Calculations on carbon diselenide in P42/mnm with optPBE-vdW yield a calculated E_g of 2.22 eV.

With DFT-HSE06, we obtain for Mn3Sn2 in Pnma (shear strain of +1.8% between the [100] and [010] directions) a calculated E_g of 0.00 eV.

Calculations on C14H10In2Cl4O4 in P-1 with HSE06+D3(BJ) yield a calculated E_g of 4.36 eV.

Calculations on ordered In0.8Ga0.2P in R-3m with DFT-HSE06 yield a calculated E_g of 0.00 eV. In the lab, In0.8Ga0.2P (alloy, F-43m) shows a band gap of 1.54 eV (single crystal, 300 K, direct, absorption).

Calculations on Ge2HgS2Te in P-3m1 (under 3 GPa) with DFT-r2SCAN yield a calculated E_g of 0.00 eV.

Calculations on ordered Na0.5Li0.5ScS2 in P3m1 (under 8 GPa) with DFT-PBEsol yield a calculated E_g of 1.06 eV.

With DFT-PBEsol, we obtain for NbIrCo2 in Amm2 (under uniaxial strain of +1% in the [010] direction) a calculated E_g of 0.00 eV.

With r2SCAN+SOC, we obtain for ScPt6Ag in P4/mmm (biaxially strained by +0.8% in the (001) plane) a calculated E_g of 0.00 eV.